We ran optB86b-vdW on IrPt<sub>2</sub>B<sub>2</sub> [C2/m, No. 12] (remark: doubtful: it includes the strain energy of another functional's geometry) and found that its ΔH<sub>f</sub> is -0.15 eV per atom. We ran r2SCAN on La<sub>6</sub>GeAs<sub>3</sub>S<sub>2</sub> [P-1, No. 2] and found that its a is 4.334 angstrom, its length of lattice vector b is 8.655 angstrom and its unit cell dimension c is 9.669 angstrom. We ran TM on the (11-20) surface of SrCuBi [P-6m2] (18.2 Å film) and found that its calculated bandgap energy is 0.00 eV. We ran PBEsol+DMFT on CaTi<sub>2</sub>O<sub>4</sub> [Cmcm, No. 63] and found that its maximum PM-phase persistent d-shell moment is 0.214 Bohr magnetons, its largest instantaneous d-shell magnetic moment is 1.336 Bohr magnetons and its ratio of the quasiparticle effective mass to the band mass is 1.433. We ran PBEsol on a neutral tungsten-on-rhodium antisite defect in WIr<sub>2</sub>Rh [Amm2, No. 38] (32-atom simulation cell) and found that its density of electronic states g(E) within roughly 0.4 eV on either side of the Fermi level is 0.581 states/eV per atom. We ran MS-PBEl on an ultrathin sheet of Te<sub>2</sub>As<sub>2</sub>S [R-3m, No. 166] (2-layer slab) and found that its m<sub>e</sub>* is 0.08 m₀. When Ti<sub>2</sub>NiAs [P2<sub>1</sub>/m, No. 11] is calculated with PBEsol, the compression modulus is 161 GPa. We ran vdW-DF3-opt1 on the (101) face of Cu<sub>2</sub>SiSe<sub>4</sub> [I-42m, No. 121] (9.5 Å slab) and found that its work function is 5.64 eV. We ran HSEsol on Mo substituting for W (next to 2 Se and 4 Te) in a sheet of W2SeTe3 (1 in 12) (remark: doubtful) and found that its VBM depth below vacuum is 5.37 eV. We ran r2SCAN+SOC on a rhenium atom occupying a titanium lattice site in NiAs-type TiSe (1/18 substitution) and found that its density of electronic states g(E) within roughly 0.4 eV on either side of the Fermi level is 0.707 states/eV per atom. When an aluminum atom occupying a gallium lattice site in Ti<sub>6</sub>Ga<sub>2</sub>P [P-62m, No. 189] (1/6 substitution) is calculated with r2SCAN, the ΔE<sub>sub</sub> is 0.54 eV. We ran r2SCAN on neutral interstitial niobium in ScAlNb<sub>2</sub>O<sub>8</sub> [Cm, No. 8] (36-atom simulation cell) and found that its maximum atomic displacement in the host lattice is 0.681 angstrom. We ran PBEsol on YScCS [P6<sub>3</sub>mc, No. 186] and found that its compression modulus is 122 GPa. We ran HSE06 on the neutral antimony vacancy in La<sub>4</sub>SbSe<sub>2</sub>S [Imma, No. 74] (supercell size: 32 atoms, reference: pure elements) (remark: doubtful: it includes the strain energy of another functional's geometry) and found that its formation energy E<sub>f</sub> is 3.39 eV. We ran r2SCAN+SOC on the neutral barium vacancy in BaPd<sub>4</sub>SnP<sub>2</sub> [P4/mmm, No. 123] (supercell size: 32 atoms, reference: pure elements) (remark: doubtful: it includes the strain energy of another functional's geometry) and found that its formation energy E<sub>f</sub> is 3.78 eV. We ran PET-MAD-S 1.6 (machine-learned potential) on Ta3W4 [I4/mmm] and found that its lowest zone-center optical phonon frequency (negative if imaginary) is 67.67 1/cm. We ran TPSS on N substituting for O (1-fold site) in PbVO3 [P4mm] (8.33% N) and found that its density of electronic states g(E) within roughly 0.4 eV on either side of the Fermi level is 0.201 states/eV per atom, its spin polarisation near the Fermi level is 74.86 %, its net spin magnetisation per cell is 3.012 Bohr magnetons and its largest on-site spin moment is 0.944 Bohr magnetons. We ran r2SCAN+SOC on the (11-20) face of Ga<sub>3</sub>BN<sub>2</sub>P<sub>2</sub> [P3m1, No. 156] (5.0 Å slab) and found that its calculated lowest direct bandgap is 1.325 eV. When the (010) surface of NpPt [Cmcm] (20.6 Å film) is calculated with PBEsol, the surface energy per unit area is 1.23 J/m². We ran r2SCAN+rVV10 on Pt2NiAl4 [R-3m] and found that its calculated bandgap energy is 0.00 eV. When the (010) face of Mg<sub>2</sub>C<sub>3</sub> [C2/m, No. 12] (11.6 Å slab) is calculated with HSE03, the calculated bandgap energy is 2.28 eV. We ran r2SCAN+rVV10 on RbMnVBr<sub>6</sub> [P312, No. 149] and found that its spin polarisation near the Fermi level is 100 % and its largest on-site spin moment is 4.562 Bohr magnetons. When the (001) face of TiPd<sub>2</sub> [I4/mmm, No. 139] (8.6 Å slab) is calculated with LDA (remark: doubtful: it includes the strain energy of another functional's geometry), the surface energy per unit area is 2.14 J/m². We ran r2SCAN on Pt<sub>2</sub>Pd<sub>5</sub> [C2/m, No. 12] and found that its density of electronic states g(E) within roughly 0.2 eV on either side of the Fermi level is 1.862 states/eV per atom.